Relaxed structures from a DFT study of Si on Ga's site at the Ga core of the perfect 60° dislocation in GaP (F-43m)

They can include metastable forms and reference structures, such as a clean host or a free molecule. Learned potentials proposed many of the starting structures, and made any amorphous part.

The defect in the dipole's cell (Ga287P288Si, charge +1), relaxed in r2SCAN:
576
Lattice="18.2202 -18.9769 -0.8794 21.7806 18.9769 0.4988 0 0 15.4207" pbc="T T T"
P 23.868 -0.387 -0.237
P 22.131 -3.551 -0.001
Ga 17.62 -2.765 -0.016
Ga 24.348 -2.746 0.001
P 20.073 -6.715 0.144
Ga 22.291 -5.926 0.124
P 15.471 -3.603 0.067
P 19.852 -16.21 0.193
Ga 15.509 -15.413 0.248
Ga 22.143 -15.413 0.192
P 22.3 -13.039 0.218
Ga 24.573 -12.28 0.235
Ga 17.872 -12.245 0.246
P 17.91 -9.883 0.246
P 24.622 -9.882 0.213
Ga 20.127 -9.084 0.203
P 26.88 -6.652 0.188
Ga 15.639 -5.949 0.202
P 29.168 -3.299 0.17
P 15.654 -13.054 0.304
Ga 26.876 -9.079 0.252
Ga 29.133 -5.769 0.252
P 10.66 -0.658 0.265
Ga 13.532 -9.112 0.359
P 13.472 -6.787 0.361
Ga 11.185 -2.926 0.386
P 11.332 -9.887 0.483
Ga 31.621 -2.643 0.469
Ga 9.107 -6.129 0.589
P 38.889 -0.419 0.639
P 6.884 -6.783 0.694
P 9.095 -3.843 0.708
P 32.253 -0.317 0.704
Ga 34.569 0.427 0.668
Ga 4.981 -2.748 0.845
P 35.063 2.761 0.808
Ga 30.928 3.838 0.94
Ga 33.135 6.782 0.924
P 5.518 -0.43 1.037
Ga 7.868 0.298 1.045
Ga 1.173 0.422 1.012
P 30.904 6.124 1.027
P 8.489 2.63 1.107
P 28.736 3.057 1.077
Ga 28.669 9.884 1.129
Ga 10.911 3.316 1.23
P 10.881 5.772 1.211
Ga 26.482 6.807 1.228
P 13.133 9.082 1.232
P 26.465 9.126 1.214
P 24.326 5.961 1.311
Ga 13.125 6.655 1.281
P 19.872 9.082 1.331
Ga 15.386 9.875 1.303
Ga 22.085 9.891 1.309
P 22.145 12.25 1.337
P 15.45 12.269 1.309
Ga 24.361 13.067 1.299
P 15.625 2.728 1.408
P 22.328 2.754 1.439
Ga 17.837 3.545 1.436
Ga 24.466 3.622 1.381
P 17.694 5.916 1.358
Ga 19.907 6.717 1.356
Ga 17.721 13.036 1.353
P 17.915 15.405 1.414
P 24.533 15.421 1.377
Ga 20.203 16.215 1.422
P 13.865 -0.511 1.495
Ga 16.013 0.37 1.59
P 20.533 -0.418 1.672
P 27.158 -0.341 1.687
Ga 22.699 0.407 1.657
P 18.762 -3.569 1.933
Ga 20.948 -2.767 1.898
Ga 29.065 0.871 1.913
P 25.577 -3.508 1.974
Ga 14.348 -2.808 1.976
Ga 27.834 -2.671 2.028
Ga 18.788 -15.405 2.129
Ga 21.196 -12.245 2.146
P 21.245 -9.872 2.133
Ga 23.485 -9.09 2.13
P 16.748 -6.738 2.129
P 23.45 -6.705 2.067
Ga 18.939 -5.929 2.063
Ga 25.686 -5.899 2.092
P 16.538 -16.23 2.164
P 18.954 -13.041 2.167
Ga 14.604 -12.234 2.245
P 27.997 -9.919 2.198
Ga 16.813 -9.09 2.178
P 30.266 -6.619 2.21
P 14.616 -9.896 2.273
Ga 12.375 -6.026 2.305
P 12.257 -3.708 2.292
Ga 10.233 -9.151 2.435
Ga 32.554 -5.888 2.352
P 32.71 -3.497 2.405
P 10.204 -6.849 2.49
Ga 35.06 -2.752 2.467
Ga 5.844 -5.966 2.647
P 35.566 -0.415 2.588
Ga 37.859 0.405 2.576
P 5.931 -3.631 2.746
Ga 8.143 -2.97 2.676
Ga 31.362 0.715 2.651
Ga 34.096 3.653 2.748
P 34.177 5.978 2.832
P 2.204 -0.399 2.934
P 31.88 2.983 2.853
P 8.762 -0.704 2.997
Ga 4.498 0.411 2.963
P 5.01 2.75 2.997
Ga 7.364 3.473 3.03
P 7.466 5.871 3.049
Ga 29.811 6.849 2.982
P 29.777 9.152 3.033
Ga 27.631 3.78 3.088
P 27.614 6.083 3.122
Ga 9.751 6.623 3.119
Ga 12.007 9.919 3.139
P 12.174 2.61 3.195
P 14.303 5.886 3.231
Ga 23.218 6.748 3.249
P 16.518 9.08 3.239
P 23.183 9.097 3.228
Ga 25.378 9.91 3.163
P 25.415 12.249 3.208
Ga 12.62 0.24 3.313
P 25.569 2.803 3.299
Ga 14.409 3.495 3.296
P 21.035 5.924 3.287
Ga 16.54 6.697 3.273
Ga 18.756 9.87 3.259
P 18.823 12.241 3.277
Ga 21.063 13.045 3.275
P 21.258 15.407 3.339
Ga 23.508 16.239 3.32
P 19.009 2.75 3.384
Ga 21.193 3.565 3.361
P 17.197 -0.425 3.564
P 23.852 -0.415 3.623
Ga 19.369 0.396 3.562
Ga 25.98 0.475 3.578
Ga 17.62 -2.766 3.839
P 15.472 -3.604 3.922
P 22.122 -3.564 3.854
Ga 24.337 -2.762 3.859
P 19.85 -16.211 4.05
Ga 22.142 -15.413 4.047
P 20.068 -6.721 3.999
P 26.879 -6.652 4.044
Ga 22.285 -5.935 3.979
P 29.164 -3.299 4.028
Ga 15.497 -15.414 4.101
P 22.299 -13.04 4.074
Ga 24.572 -12.281 4.09
Ga 17.868 -12.248 4.101
P 17.907 -9.886 4.101
P 24.622 -9.882 4.068
Ga 20.124 -9.088 4.058
Ga 26.876 -9.079 4.107
Ga 15.639 -5.95 4.057
Ga 29.131 -5.768 4.107
P 10.661 -0.656 4.12
P 15.65 -13.056 4.159
Ga 13.531 -9.114 4.215
P 13.472 -6.788 4.216
Ga 11.186 -2.924 4.242
P 11.332 -9.891 4.339
Ga 31.612 -2.633 4.322
Ga 9.109 -6.127 4.445
P 38.887 -0.419 4.494
Ga 34.543 0.432 4.52
P 6.885 -6.78 4.55
P 9.096 -3.841 4.564
P 32.215 -0.3 4.551
Ga 4.982 -2.749 4.699
P 35.046 2.764 4.659
Ga 30.903 3.821 4.827
Ga 33.126 6.777 4.781
P 5.519 -0.431 4.892
Ga 7.869 0.298 4.9
Ga 1.172 0.421 4.868
P 30.899 6.114 4.883
P 8.49 2.63 4.962
P 28.752 3 4.972
Ga 28.669 9.887 4.983
Ga 10.912 3.316 5.085
P 10.881 5.773 5.066
Ga 13.125 6.656 5.136
Ga 26.494 6.815 5.067
P 13.133 9.083 5.087
P 26.464 9.135 5.076
Ga 24.457 3.606 5.225
P 17.694 5.915 5.213
P 24.337 5.953 5.164
Ga 19.907 6.715 5.212
P 19.873 9.081 5.186
Ga 15.386 9.876 5.158
Ga 22.087 9.89 5.164
P 22.146 12.249 5.192
P 15.45 12.271 5.164
Ga 17.721 13.036 5.208
Ga 24.363 13.065 5.153
P 24.534 15.42 5.231
P 13.865 -0.511 5.35
P 15.627 2.728 5.263
P 22.315 2.752 5.304
Ga 17.84 3.544 5.29
P 17.914 15.406 5.269
Ga 20.202 16.215 5.277
Ga 16.014 0.37 5.445
P 20.527 -0.423 5.528
P 27.159 -0.345 5.544
Ga 22.692 0.404 5.511
P 18.759 -3.572 5.788
P 25.572 -3.517 5.829
Ga 14.349 -2.808 5.831
Ga 20.945 -2.771 5.753
Ga 29.063 0.865 5.828
P 23.447 -6.71 5.923
Ga 18.937 -5.932 5.919
Ga 25.683 -5.903 5.948
Ga 27.825 -2.667 5.883
P 16.527 -16.229 6.019
Ga 18.781 -15.406 5.984
P 18.951 -13.042 6.021
Ga 21.194 -12.247 6.001
P 21.243 -9.875 5.988
Ga 16.812 -9.092 6.033
Ga 23.483 -9.093 5.986
P 16.747 -6.74 5.985
Ga 14.601 -12.236 6.101
P 14.615 -9.898 6.128
P 27.997 -9.919 6.053
P 30.265 -6.618 6.065
P 12.257 -3.708 6.147
Ga 12.375 -6.026 6.16
Ga 32.553 -5.884 6.205
Ga 10.232 -9.152 6.288
P 10.204 -6.849 6.345
P 32.708 -3.491 6.256
Ga 35.057 -2.75 6.321
P 35.556 -0.412 6.437
Ga 37.851 0.406 6.427
Ga 5.844 -5.964 6.502
Ga 8.144 -2.969 6.531
Ga 31.354 0.698 6.54
P 5.931 -3.629 6.602
Ga 34.096 3.649 6.612
P 31.891 2.968 6.725
P 34.176 5.975 6.688
P 2.205 -0.402 6.789
Ga 4.499 0.41 6.818
Ga 29.806 6.846 6.832
P 8.762 -0.704 6.853
P 5.011 2.749 6.851
Ga 7.364 3.473 6.885
Ga 27.649 3.764 6.935
P 7.466 5.871 6.904
P 29.776 9.15 6.887
P 27.613 6.072 6.969
Ga 9.75 6.623 6.973
Ga 12.007 9.92 6.994
Ga 25.377 9.917 7.019
P 12.175 2.611 7.051
P 25.574 2.802 7.149
P 14.304 5.886 7.086
P 21.038 5.924 7.142
Ga 16.54 6.697 7.128
Ga 23.224 6.744 7.095
P 16.519 9.08 7.094
P 23.185 9.096 7.083
Ga 18.757 9.87 7.114
P 18.823 12.241 7.132
P 25.414 12.254 7.066
Ga 21.064 13.045 7.129
Ga 12.621 0.24 7.168
P 19.003 2.749 7.243
Ga 14.411 3.495 7.152
Ga 21.186 3.563 7.219
P 21.259 15.407 7.194
Ga 23.509 16.237 7.175
P 17.195 -0.426 7.42
Ga 19.367 0.394 7.418
Ga 25.973 0.474 7.424
P 23.847 -0.419 7.476
P 22.12 -3.567 7.71
Ga 17.619 -2.767 7.694
Ga 24.334 -2.764 7.713
Ga 22.284 -5.937 7.835
P 15.471 -3.605 7.778
P 19.851 -16.211 7.901
Ga 22.142 -15.414 7.901
P 22.299 -13.041 7.928
Ga 24.572 -12.281 7.945
P 24.621 -9.883 7.923
Ga 20.123 -9.09 7.914
P 20.067 -6.723 7.855
P 26.879 -6.654 7.899
Ga 15.638 -5.951 7.912
P 29.164 -3.299 7.881
Ga 15.495 -15.415 7.962
P 15.649 -13.057 8.015
Ga 17.868 -12.249 7.956
P 17.906 -9.888 7.956
Ga 26.876 -9.08 7.962
Ga 29.13 -5.767 7.962
P 10.661 -0.656 7.975
Ga 13.53 -9.115 8.07
P 13.471 -6.789 8.071
Ga 11.186 -2.924 8.097
P 11.331 -9.892 8.193
Ga 31.615 -2.637 8.18
Ga 9.109 -6.127 8.299
P 38.886 -0.418 8.344
P 6.885 -6.78 8.405
P 9.097 -3.841 8.419
P 32.236 -0.311 8.423
Ga 34.553 0.429 8.382
P 35.044 2.763 8.526
Ga 4.982 -2.749 8.555
Ga 33.124 6.776 8.635
P 5.519 -0.431 8.748
Ga 1.171 0.421 8.72
Ga 30.9 3.818 8.685
P 30.898 6.111 8.735
Ga 7.869 0.298 8.755
P 8.49 2.63 8.818
Ga 28.669 9.887 8.834
P 28.744 3.006 8.86
Ga 10.912 3.316 8.94
P 10.881 5.773 8.921
Ga 26.494 6.812 8.906
P 13.133 9.083 8.942
P 26.464 9.133 8.93
P 24.337 5.953 9.016
Ga 13.125 6.656 8.991
P 19.874 9.081 9.041
Ga 15.386 9.877 9.012
Ga 22.087 9.891 9.017
P 22.146 12.249 9.048
P 15.449 12.271 9.017
Ga 24.363 13.064 9.012
P 15.627 2.728 9.121
Ga 17.841 3.544 9.149
Ga 24.461 3.605 9.065
P 17.695 5.915 9.069
Ga 19.908 6.715 9.065
Ga 17.72 13.037 9.061
P 17.914 15.406 9.121
P 24.534 15.419 9.089
Ga 20.202 16.216 9.13
P 13.865 -0.511 9.206
P 22.318 2.752 9.16
Ga 16.014 0.37 9.301
P 20.528 -0.423 9.384
P 27.157 -0.35 9.391
Ga 22.693 0.403 9.364
P 18.759 -3.572 9.644
Ga 20.945 -2.771 9.608
P 25.572 -3.518 9.683
Ga 14.349 -2.809 9.687
Ga 27.825 -2.67 9.735
Ga 29.064 0.855 9.658
Ga 18.788 -15.406 9.837
P 21.243 -9.875 9.843
Ga 23.484 -9.093 9.841
P 16.746 -6.741 9.841
P 23.447 -6.71 9.778
Ga 18.937 -5.933 9.774
Ga 25.683 -5.904 9.802
P 16.539 -16.231 9.871
P 18.953 -13.042 9.876
Ga 21.195 -12.247 9.856
P 27.997 -9.919 9.908
Ga 16.811 -9.092 9.889
P 30.266 -6.619 9.919
Ga 14.601 -12.238 9.956
P 14.614 -9.899 9.984
Ga 12.375 -6.026 10.015
P 12.257 -3.709 10.003
Ga 10.233 -9.151 10.142
Ga 32.554 -5.888 10.06
P 32.712 -3.498 10.112
P 10.204 -6.849 10.2
Ga 35.061 -2.753 10.176
P 35.57 -0.417 10.293
Ga 37.861 0.404 10.283
Ga 5.844 -5.966 10.357
Ga 8.143 -2.97 10.386
Ga 31.349 0.689 10.398
P 5.931 -3.631 10.458
Ga 34.083 3.647 10.477
P 34.173 5.973 10.543
P 2.204 -0.399 10.643
P 31.868 2.966 10.596
P 8.761 -0.705 10.708
Ga 4.498 0.411 10.672
P 5.01 2.75 10.706
Ga 7.364 3.473 10.74
Ga 29.81 6.851 10.679
P 29.776 9.153 10.74
Ga 27.639 3.779 10.808
P 7.465 5.871 10.76
P 27.614 6.082 10.82
Ga 9.75 6.622 10.829
Ga 12.007 9.92 10.849
P 12.173 2.61 10.906
P 14.303 5.886 10.941
Ga 23.221 6.749 10.94
P 16.518 9.081 10.948
P 23.184 9.098 10.938
Ga 25.38 9.906 10.876
P 25.416 12.246 10.924
Ga 12.619 0.239 11.023
P 25.574 2.802 11.001
Ga 14.409 3.494 11.007
P 21.038 5.924 10.998
Ga 16.539 6.697 10.982
Ga 18.756 9.871 10.967
P 18.822 12.241 10.986
Ga 21.063 13.046 10.984
P 21.258 15.407 11.048
Ga 23.508 16.239 11.03
P 19.012 2.751 11.102
Ga 21.198 3.565 11.076
P 17.196 -0.425 11.276
P 23.855 -0.417 11.331
Ga 19.369 0.395 11.273
Ga 25.982 0.475 11.272
Ga 17.62 -2.766 11.55
P 15.471 -3.605 11.633
P 22.122 -3.564 11.565
Ga 24.337 -2.763 11.567
P 20.069 -6.721 11.71
Ga 22.285 -5.935 11.689
P 29.166 -3.3 11.734
P 19.853 -16.21 11.757
Ga 15.509 -15.414 11.811
Ga 22.143 -15.413 11.757
P 22.299 -13.04 11.784
Ga 24.573 -12.281 11.801
Ga 17.871 -12.247 11.811
P 17.908 -9.886 11.811
P 24.622 -9.882 11.779
Ga 20.124 -9.088 11.769
Ga 26.876 -9.08 11.818
P 26.879 -6.653 11.754
Ga 15.638 -5.951 11.768
Ga 29.132 -5.768 11.817
P 10.66 -0.657 11.831
P 15.653 -13.056 11.869
Ga 13.53 -9.114 11.926
P 13.471 -6.789 11.927
P 11.329 -9.891 12.049
Ga 11.185 -2.926 11.952
Ga 31.618 -2.646 12.034
Ga 9.108 -6.129 12.154
P 38.891 -0.419 12.202
Ga 34.566 0.425 12.233
P 6.884 -6.782 12.261
P 9.095 -3.842 12.275
P 32.25 -0.321 12.27
Ga 4.981 -2.748 12.41
P 35.064 2.759 12.37
Ga 33.132 6.778 12.49
P 5.518 -0.43 12.602
Ga 7.868 0.298 12.611
Ga 1.174 0.422 12.577
Ga 30.899 3.833 12.56
P 30.898 6.12 12.587
P 8.489 2.63 12.673
Ga 28.67 9.886 12.688
P 28.693 3.063 12.807
Ga 10.911 3.316 12.796
P 10.881 5.772 12.776
Ga 13.124 6.656 12.846
Ga 26.488 6.802 12.751
P 13.132 9.082 12.797
P 26.469 9.122 12.795
Ga 24.473 3.625 12.909
P 17.694 5.916 12.923
P 24.33 5.964 12.87
Ga 19.907 6.717 12.919
P 19.872 9.082 12.895
Ga 15.386 9.875 12.868
Ga 22.085 9.891 12.872
P 22.145 12.25 12.902
P 15.45 12.269 12.873
Ga 17.721 13.035 12.917
Ga 24.361 13.066 12.864
P 24.533 15.421 12.943
P 15.625 2.727 12.974
P 22.336 2.757 13.025
Ga 17.837 3.545 13.002
P 17.916 15.405 12.978
Ga 20.203 16.215 12.986
P 13.864 -0.513 13.061
P 20.533 -0.417 13.239
P 27.176 -0.343 13.244
Ga 16.012 0.369 13.156
Ga 22.699 0.408 13.216
P 18.762 -3.569 13.499
P 25.577 -3.511 13.538
Ga 14.347 -2.811 13.542
Ga 20.948 -2.766 13.462
P 23.45 -6.706 13.633
Ga 18.939 -5.929 13.629
Ga 27.833 -2.671 13.591
Ga 29.073 0.864 13.573
P 16.539 -16.23 13.728
Ga 18.789 -15.404 13.693
P 18.954 -13.04 13.732
Ga 21.196 -12.245 13.712
P 21.245 -9.872 13.699
Ga 16.814 -9.089 13.744
Ga 23.485 -9.09 13.696
P 16.749 -6.738 13.696
Ga 25.686 -5.901 13.658
Ga 14.607 -12.234 13.811
P 14.617 -9.896 13.839
P 27.997 -9.919 13.763
P 30.266 -6.619 13.775
Ga 12.371 -6.032 13.871
Ga 32.555 -5.89 13.917
P 12.255 -3.713 13.857
Ga 10.224 -9.162 13.999
P 32.713 -3.5 13.969
Ga 35.062 -2.754 14.032
P 10.198 -6.858 14.056
P 35.573 -0.418 14.15
Ga 37.864 0.405 14.139
Ga 5.844 -5.965 14.212
Ga 8.143 -2.97 14.242
Ga 31.383 0.687 14.236
P 5.93 -3.63 14.312
Ga 34.119 3.65 14.317
P 31.914 2.961 14.425
P 34.181 5.976 14.397
P 2.204 -0.399 14.499
Ga 4.498 0.411 14.528
Ga 29.818 6.832 14.54
P 8.761 -0.705 14.563
P 5.01 2.75 14.562
Ga 7.364 3.473 14.595
P 7.466 5.871 14.615
P 29.76 9.136 14.597
Si 27.649 3.789 14.682
P 27.599 6.027 14.689
Ga 9.75 6.622 14.684
Ga 12.007 9.919 14.705
Ga 25.374 9.915 14.729
P 12.173 2.61 14.761
P 14.303 5.886 14.796
Ga 16.539 6.697 14.838
Ga 23.217 6.75 14.804
P 16.518 9.08 14.804
P 23.182 9.099 14.793
Ga 18.756 9.871 14.824
P 18.822 12.241 14.842
P 25.413 12.252 14.776
Ga 21.063 13.045 14.84
Ga 12.619 0.239 14.879
P 25.636 2.847 14.857
Ga 14.408 3.494 14.862
Ga 21.187 3.567 14.927
P 21.035 5.926 14.852
P 21.258 15.407 14.905
Ga 23.508 16.239 14.885
P 19.006 2.751 14.952
P 17.197 -0.425 15.13
Ga 19.369 0.396 15.127
Ga 26.011 0.473 15.133
